According to PET-OMat-S (machine-learned potential), Zr2Co2Ag in Immm, orthorhombic (-0.75% isotropic strain within the (001) plane) has an energy relative to the unstrained structure of 1.145 meV atom⁻¹ and a mean biaxial stress (tension positive) of -1.483 GPa.
At the GFN1-xTB (tight binding) level, CuPt-ordered InAlP2 in R3m (+2% uniaxial strain along [0001]) shows an energy relative to the unstrained structure of 2.983 meV atom⁻¹ and a σ_uniaxial (tensile > 0) of 1.991 GPa.
At the PET-OMAD-S+D3(BJ) (machine-learned potential) level, 3R-MoSe2 in R3m (+1.5% uniaxial strain along [11-20], other dimensions held) shows an energy relative to the unstrained structure of 2.406 meV atom⁻¹ and a σ_uniaxial (tensile > 0) of 2.764 GPa.
According to optB88-vdW, PdSe2 in P21/c (+2% biaxial strain in the (001) plane) has an energy relative to the unstrained structure of 3.798 meV atom⁻¹ and a mean biaxial stress (tension positive) of 1.349 GPa.
According to SCAN, marcasite-type RuN2 (+1.5% [001] uniaxial strain) has an energy relative to the unstrained structure of 2.116 meV atom⁻¹ and a σ_uniaxial (tensile > 0) of 5.482 GPa.
According to PBEsol, Rb2AsOF5 in I4mm, tetragonal (+0.5% isotropic strain within the (110) plane) has an energy relative to the unstrained structure of 0.075 meV atom⁻¹ and a mean biaxial stress (tension positive) of 0.137 GPa.
According to PBEsol, SrThCl6 in R-3 (+0.75% shear strain between [11-20] and [0001]) has an energy relative to the unstrained structure of 0.054 meV atom⁻¹ and a shearing stress of 0.072 GPa.
According to r2SCAN+D4, B2NP in P-4m2, tetragonal (-1% [001] uniaxial strain) has an energy relative to the unstrained structure of 1.374 meV atom⁻¹ and a σ_uniaxial (tensile > 0) of -4.823 GPa.
At the EAM (force field) level, Ta in Im-3m, cubic (-1% isotropic strain within the (111) plane) shows an energy relative to the unstrained structure of 3.542 meV atom⁻¹ and a mean biaxial stress (tension positive) of -3.149 GPa.
According to r2SCAN+D3(BJ), As2Se3 in C2/m (+1.5% uniaxial strain along [100]) has an energy relative to the unstrained structure of 0.532 meV atom⁻¹ and a σ_uniaxial (tensile > 0) of 0.484 GPa.
At the MACE-MPA-0+D3(BJ) (machine-learned potential) level, Sc2SiGeSe6 in R3 (-4.5% biaxial strain in the (0001) plane, other dimensions held) shows an energy relative to the unstrained structure of 40.72 meV atom⁻¹ and a mean biaxial stress (tension positive) of -6.946 GPa.
At the PBEsol level, MgPb3SnS5 in R3m, rhombohedral (-1.2% [0001] uniaxial strain) shows an energy relative to the unstrained structure of 0.641 meV atom⁻¹ and a σ_uniaxial (tensile > 0) of -0.718 GPa.
According to r2SCAN, BaLaAgS3 in Cmcm, orthorhombic (+1.5% [001] uniaxial strain) has an energy relative to the unstrained structure of 1.316 meV atom⁻¹ and a σ_uniaxial (tensile > 0) of 1.051 GPa.
At the SevenNet-0 (machine-learned potential) level, C11b MoGe2 (+1.6% [001] uniaxial strain) shows an energy relative to the unstrained structure of 2.098 meV atom⁻¹ and a σ_uniaxial (tensile > 0) of 2.634 GPa.
At the r2SCAN+rVV10 level, TlCdFBr2 in P21/m, monoclinic (-1% isotropic strain within the (001) plane) shows an energy relative to the unstrained structure of 0.758 meV atom⁻¹ and a mean biaxial stress (tension positive) of -0.438 GPa.
At the r2SCAN level, Ca2V2O7 in P-1, triclinic (+1.5% [010] uniaxial strain) shows an energy relative to the unstrained structure of 1.101 meV atom⁻¹ and a σ_uniaxial (tensile > 0) of 1.774 GPa.